DFT results

compound, case, functional, remark, theoretical slab band gap before the recoil [eV]
clean Si(100)-p(2×2) buckled-dimer surface after addition of 3.4 HCl per nm², "recoil ejection of H from the surface, H atom 0.52 Å below the topmost atom, with 1 H-Si bond to the surface, recoil along the outward surface normal, 1.18 nm² cell, 0 K", r2SCAN meta-GGA, on a coarse k-mesh that may miss the band edges, 1.63